DFT results

| Formula | Symmetry | Theory | Remark | ΔH_f [eV atom⁻¹] | experimental value |
|---|---|---|---|---|---|
| RhCu | Pm-3m | DFT-r2SCAN | doubtful: it includes the strain energy of another functional's geometry | 0.13 | - |
| ordered W0.5Mo0.5O3 | P4cc | rSCAN | doubtful: it includes the strain energy of another functional's geometry | -2.22 | - |
| phosphorus(III) iodide | R-3 | r²SCAN+rVV10 | doubtful: it includes the strain energy of another functional's geometry | -0.35 | PI3 (P63): formation enthalpy = -46 kJ/mol (298 K, relative to white phosphorus) |
| ordered Mg0.5Cd0.25Zn0.25O | I4/mmm | DFT-PBE | - | -1.85 | - |
| WTaSe2Te2 | P-6m2 | DFT (LDA) | doubtful: it includes the strain energy of another functional's geometry | -0.46 | - |
| ordered CdSe0.5Te0.5 | R3m | revPBE | doubtful: it includes the strain energy of another functional's geometry | -0.52 | - |
| Na2InScF6 | Fm-3m | DFT-PBE | doubtful: it includes the strain energy of another functional's geometry | -2.82 | - |
| Sc5CoSb3 | P6_3/mcm | MACE-MPA-0 (machine-learned potential) | - | -0.74 | - |
| RbAgS | P4/nmm | PET-MAD-S 1.6 (machine-learned potential) | - | -0.77 | - |
| Hf2Ti3CN4 | R-3m | DFT (LDA) | doubtful: it includes the strain energy of another functional's geometry | -2.14 | - |
| IrAsS | Pmn2_1 | DFT (LDA) | - | -0.67 | - |
| Fe5Co3Pt2 | P4/mmm | DFT-PBE | - | -0.11 | - |